Compound, Space group, System, observed, Method, Remark, Result
NdHO, P4/nmm, at 600 K, -, r²SCAN, -, frequency below which heat is carried (50%) 59 cm-1; frequency below which heat is carried (90%) 136 cm-1
α-MnSe, Fm-3m, -, "static permittivity = 22.6 (α, infrared reflectivity dispersion analysis)", r²SCAN and HSE06, -, static permittivity 24
Ca2F8MgSr, P2/m, -, -, HSE06, -, electronic permittivity 2.10; refractive index 1.45; birefringence 0.006; reflectance below the gap 0.034; electronic polarisability 10.2 Å³ per formula unit
C4H9O3ReS, P212121, -, -, r²SCAN+rVV10, -, calculated band gap 2.6 eV
C6H6AgBF4N4, Pc, conduction electrons, -, HSE06+SOC, -, Seebeck coefficient at 600 K (doping 1e+18 per cm³) -735 μV/K; Seebeck coefficient at 600 K (doping 1e+19 per cm³) -536 μV/K; Seebeck coefficient at 600 K (doping 1e+20 per cm³) -338 μV/K; Seebeck coefficient at 600 K (doping 1e+21 per cm³) -138 μV/K
strontium yttrium oxide, Cmcm, at 600 K, -, r²SCAN, -, lattice thermal conductivity (a) 5.4 W/(m K); lattice thermal conductivity (b) 3.6 W/(m K); lattice thermal conductivity (c) 3.0 W/(m K)
BaLa2MnS5, I4/mcm, -, -, r²SCAN, -, highest mode slope 7.5 cm-1/GPa; highest mode Gruneisen parameter 1.17; least Gruneisen parameter of modes from 50 cm-1 0.46; bulk modulus 59 GPa
NiSb2O6, P42/mnm, -, -, HSE06, -, electronic permittivity 4.09; refractive index 2.02; birefringence 0.100; reflectance below the gap 0.114; electronic polarisability 12.2 Å³ per formula unit
K2NiF4-type dicalcium silicate, -, at 300 K, -, r²SCAN, -, lattice thermal conductivity 16 W/(m K); isotopically pure lattice thermal conductivity 17 W/(m K); lattice thermal conductivity in 100 nm grains 11 W/(m K); lattice thermal diffusivity 5.8 mm²/s; isochoric heat capacity 2.85 MJ/(m³ K); heat capacity weighted anharmonic linewidth percent of frequency 1.6
Ge2Ni2Y, I4/mmm, -, -, r²SCAN, -, rms displacement along one axis at 0 K (Y) 0.039 Å; rms displacement along one axis at 0 K (Ni) 0.046 Å; rms displacement along one axis at 0 K (Ge) 0.040 Å
Sr3BiP, Pnma, -, -, r²SCAN+rVV10 and r²SCAN, -, strongest infrared line 230 cm-1; strongest infrared line's intensity 420 km/mol; total infrared intensity 1730 km/mol; highest polar longitudinal frequency 281 cm-1
CaCrF6In2, Pmmn, -, -, r²SCAN+U and HSE06, has imaginary modes, electronic permittivity 3.14; refractive index 1.77; birefringence 0.037; reflectance below the gap 0.077; electronic polarisability 16.6 Å³ per formula unit; highest polar longitudinal frequency 548 cm-1
ordered PtSe0.25S0.75, P-4m2, conduction electrons, -, r²SCAN+SOC, "The undoped crystal's own electrons and holes change the coefficient by 10 μV/K or more up to 10¹⁸ per cm³ at 600 K and up to 10¹⁹ at 900 K, and the second set's often at heavier doping and lower temperature too. Those values hang on the gap, and on giving electrons and holes the same relaxation time. r2SCAN usually makes a gap too narrow. HSE06 gives these bands a gap of 1.44 eV", Seebeck coefficient at 300 K (doping 1e+18 per cm³) -511 μV/K; Seebeck coefficient at 300 K (doping 1e+19 per cm³) -314 μV/K; Seebeck coefficient at 300 K (doping 1e+20 per cm³) -134 μV/K; Seebeck coefficient at 300 K (doping 1e+21 per cm³) -51 μV/K
CoNbO4, C2/m, at 600 K, -, r²SCAN+U, -, lattice thermal conductivity 12 W/(m K); isotopically pure lattice thermal conductivity 12 W/(m K); lattice thermal conductivity in 100 nm grains 8.0 W/(m K); lattice thermal diffusivity 3.8 mm²/s; isochoric heat capacity 3.18 MJ/(m³ K); heat capacity weighted anharmonic linewidth percent of frequency 1.8
O6SrWZr, P-31c, free holes, -, HSE06+SOC, -, Seebeck coefficient at 600 K (doping 1e+18 per cm³) 785 μV/K; Seebeck coefficient at 600 K (doping 1e+19 per cm³) 587 μV/K; Seebeck coefficient at 600 K (doping 1e+20 per cm³) 389 μV/K; Seebeck coefficient at 600 K (doping 1e+21 per cm³) 193 μV/K
ordered SnTe0.25S0.75, Pm, -, -, r²SCAN+rVV10, -, isochoric specific heat at 298 K 0.273 J/(g K)